Calculated properties

Within DFT-PBEsol, the (010) surface of strontium calcium selenide (SrCa5Se6) (C2/m, No. 12) (t_film = 6.3 Å) is found to have a VBM depth below vacuum of 4.02 eV.
The (001) surface of Ba-Pd-Cu compound Ba3Pd3Cu (C2/m, No. 12) (t_film = 14.9 Å) was studied in DFT-PBEsol, where its specific surface energy equals 0.64 J/m2.
the Y-Hf-Ir compound YHfIr2 (P4/mmm, No. 123) was studied in hybrid DFT (HSE06) (remark: doubtful: it includes the strain energy of another functional's geometry), where its formation energy per atom equals -1.07 eV atom⁻¹.
Within PET-MAD-S 1.6 (machine-learned potential), a neutral W vacancy in WNi6Ga (P4/mmm) (32-atom cell, from the pure elements) is found to have a ΔEf of 1.25 eV.
Within r2SCAN+rVV10+SOC, Sb replacing Si (SbSi) (4-fold site) in strontium palladium copper silicide (Sr2Pd4CuSi3) (P-4m2, No. 115) (substituted fraction x = 1/12) is found to have an average DOS within approximately ±0.4 eV of the Fermi level of 0.474 states/eV per atom.
Within r2SCAN+D4, a neutral Ba interstitial in Ba3CaTe4 (P2/c) (32-atom cell, from the pure elements) (remark: doubtful: it includes the strain energy of another functional's geometry) is found to have a ΔEf of 1.70 eV.
the Fe-Co-Ni compound FeCo6Ni2 (C2/m, No. 12) was studied in MACE-MPA-0 (machine-learned potential), where its Voigt–Reuss–Hill shear modulus equals 92.09 GPa, its aggregate Young's modulus Y (VRH) equals 237.0 GPa, its ω_max(Γ) of the simulation cell equals 241.0 1/cm, its isotropic Poisson ratio (VRH) equals 0.287, its speed of sound (longitudinal, polycrystalline) equals 5.921 km s⁻¹ and its polycrystalline transverse sound velocity equals 3.237 km s⁻¹.
Hg replacing Ga (HgGa) in La-Y-Ga compound LaYGa2 (P4/mmm, No. 123) (substituted fraction x = 1/16) was studied in SOGGA, where its average DOS within approximately ±0.4 eV of the Fermi level equals 0.589 states/eV per atom.
Within DFT (r2SCAN), Cu replacing Pd (CuPd) (site 2 of 3) in Ba2Pd4As3Bi (C222, No. 21) (substituted fraction x = 1/12) is found to have a substitution energy E_sub of 0.55 eV.
Within DFT (r2SCAN), Al6P5Sb (C2, No. 5) is found to have a calculated largest spacing between adjacent energy levels near the Fermi level of 1.437 eV and a calculated energy gap between occupied and unoccupied states of 1.437 eV.
Te replacing Se (TeSe) in PbK2SSe (P-1, No. 2) (substituted fraction x = 1/6) was studied in hybrid DFT (HSE06), where its unit-cell edge length a equals 4.397 Å, its b-axis length equals 9.145 Å, its cell length c equals 9.659 Å, its mean distance between the dopant and its 2 nearest neighbours equals 3.098 Å and its ΔV_atom/V_atom equals 1.524 %.
Within hybrid DFT (HSE06), the (11-20) surface of TaNb2C2 (R-3m) (9.4 Å film) is found to have a calculated E_gap of 0.00 eV.
The (001) surface of Zr-Zn compound Zr2Zn3 (Cmcm, No. 63) (t_film = 6.3 Å) was studied in hybrid DFT (HSE06), where its calculated E_gap equals 0.00 eV.
Within rVV10, a two-dimensional crystal of BiSF (Pnma, No. 62) (layer count 3) (remark: doubtful) is found to have a hole effective mass (harmonic mean over directions) of 1.850 m₀.
Within DFT-PBEsol, Ge replacing As (GeAs) in potassium silver arsenide (K3Ag3As2) (R-3m, No. 166) (substituted fraction x = 1/8) is found to have a calculated largest spacing between adjacent energy levels near the Fermi level of 0.712 eV and a calculated energy gap between occupied and unoccupied states of 0.000 eV.
Within DFT-PBEsol, manganese iron carbide (Mn3FeC4) (Pmm2, No. 25) is found to have an atomic volume of 9.1 Å³ per atom.